Computed values

DD-RSH-CAM run on cubic La2O3 in #206, substitutional Mg impurity at the La site (MgLa), substitutional site 8a, coordination number 6 with O ligands, mean bond length at the site 2.45 Å finished: nearest-neighbor Mg-O distance (charge state +2) = 1.97 Å, off-center displacement of Mg (charge state +2) = 0.76 Å, nearest-neighbor Mg-O distance (charge state +1) = 2.06 Å, off-center displacement of Mg (charge state +1) = 0.56 Å, nearest-neighbor Mg-O distance (charge state -1) = 2.02 Å, off-center displacement of Mg (charge state -1) = 0.57 Å